[PBEsol on r2SCAN+rVV10 geometries] perovskite BaZrO3 with 1 Zn for Zr and 2 La for Ba in 8 formula units, lowest arrangement found, stress-free, space group P1, pseudocubic axes a ≤ b ≤ c (remark: not checked against measurements): mean Born effective charge Z*_aa of Ba = 2.73 e, bb component of the Born effective charge tensor averaged over Ba sites = 2.78 e, average Born effective charge of Ba along the c axis = 2.79 e, mean Born effective charge Z*_aa of La = 3.98 e, bb component of the Born effective charge tensor averaged over La sites = 4.41 e, average Born effective charge of La along the c axis = 4.17 e